Simulation summary

## silicon-I, gallium-indium pair (Ga_Si–In_Si), charge -1, spin 1/2, about C3v symmetry, nucleus: Si with 3 Si at 2.33 to 2.34 Å and 1 In at 2.52 Å, 4.2 Å from the atom with the most spin, mean of 3 alike
HSE06 results
net spin on the atom (in its Voronoi cell): 0.031 electrons
net s spin on the atom (in its PAW sphere): 0.001 electrons
net p spin on the atom (in its PAW sphere): 0.009 electrons
net d spin on the atom (in its PAW sphere): 0.002 electrons

## 4H-silicon carbide [P63mc, No. 186], vacancy-hydrogen pair (V_Si–H_i), 4H polytype, charge -1, spin 1, on the hexagonal site of Si, about C3v symmetry, nucleus: Si with 4 C at 1.88 to 1.89 Å, 4.65 Å from the atom with the most spin, mean of 3 alike
PBEsol on HSE06 geometries results
net spin on the atom (in its Voronoi cell): 0.004 electrons